Relaxed structures from a DFT study of the aqueous cleavage of the Ga-O bond of Ga(OH)2(H2O)-OSn(OH)3 (a cluster model of an oxide of In, Ga, Zn or Sn, such as IGZO or ITO) by HF with H3O⁺; 3 further explicit waters, its parts already together

They can include metastable forms and fragments. Learned potentials proposed many of the starting structures.

An intermediate (1 F, 1 Ga, 17 H, 11 O and 1 Sn atoms, charge +1, singlet), relaxed in B3LYP-D4 in a continuum of water:
31
pbc="F F F"
O -0.487 2.57 2.047
Sn 0.803 1.518 0.894
O 2.053 0.093 0.044
O 0.338 2.445 -0.889
O -0.747 0.132 0.389
Ga -1.18 -0.816 -1.255
O -1.386 1 -2.118
O 1.269 -2.165 1.288
O -0.88 -2.547 -0.225
F -1.79 -1.73 -2.741
O -3.151 -0.794 -0.606
O 1.024 0.159 2.728
O 2.423 2.585 1.471
O 0.74 -0.919 -1.902
H 0.884 -0.456 -2.743
H 1.757 -1.484 0.755
H -0.689 1.645 -1.72
H 1.13 2.644 -1.412
H 2.971 0.393 -0.035
H -0.788 -3.33 -0.792
H -0.061 -2.506 0.355
H -3.433 0.032 -0.176
H 1.897 -2.881 1.471
H -1.403 2.324 1.847
H -3.791 -0.959 -1.32
H 1.049 -0.795 2.469
H 0.299 0.258 3.368
H 2.153 3.389 1.942
H 1.378 -0.506 -1.223
H -1.265 1.001 -3.082
H -1.115 -0.299 1.174

The products' complex (1 F, 1 Ga, 17 H, 11 O and 1 Sn atoms, charge +1, singlet), relaxed in B3LYP-D4 in a continuum of water:
31
pbc="F F F"
O -1.274 2.755 2.776
Sn 0.042 1.444 1.966
O 1.334 -0.205 1.382
O 0.202 2.218 0.076
O -1.49 0.191 1.453
Ga -0.225 -1.025 -2.035
O -0.609 0.94 -1.955
O 1.351 -0.927 -0.995
O -1.28 -1.535 -0.401
F -1.718 -1.276 -3.114
O 0.022 0.183 3.895
O 0.195 -3.048 -2.414
O 1.655 2.341 2.792
O 0.917 -0.62 -3.761
H 1.235 -1.422 -4.209
H 1.32 -0.507 0.364
H 1.042 2.682 -0.07
H -0.27 1.453 -1.124
H 1.239 -1.003 1.927
H -1.373 -0.817 0.334
H -2.179 -1.823 -0.624
H -0.858 -0.146 4.146
H 2.071 -0.478 -1.46
H -0.81 3.501 3.188
H 0.368 0.649 4.676
H 0.669 -3.499 -1.695
H -0.586 -3.593 -2.611
H 2.469 1.873 2.547
H 0.432 -0.117 -4.437
H -1.547 1.162 -2.07
H -2.344 0.65 1.453

The reactants' complex (1 F, 1 Ga, 17 H, 11 O and 1 Sn atoms, charge +1, singlet), relaxed in B3LYP-D4 in a continuum of water:
31
pbc="F F F"
O 2.916 0.245 1.039
Sn -1.209 -1.607 -0.863
O -2.395 -1.432 1.016
O -2.001 0.287 -1.167
O 0.293 -0.73 0.38
Ga 1.143 1 0.329
O -0.385 2.024 -0.427
O 0.568 1.325 2.199
O 1.749 0.535 -1.518
F -1.639 0.39 2.544
O 2.201 2.742 0.235
O -0.446 -3.38 -0.238
O 0.121 -1.228 -2.413
O -2.715 -2.544 -1.856
H 3.303 -0.453 0.481
H -2.398 -2.253 1.534
H -2.231 0.414 -2.101
H -0.814 2.606 0.222
H 0.585 2.252 2.485
H 1.818 1.284 -2.131
H 0.585 -2.033 -2.694
H 0.311 -1.134 1.26
H -0.409 0.941 2.373
H 1.683 3.563 0.295
H 2.939 2.83 0.863
H -2.077 -0.684 1.652
H -1.027 -4.108 -0.512
H 1.135 -0.176 -1.955
H -3.35 -1.899 -2.206
H -1.119 1.346 -0.764
H 2.865 -0.123 1.938
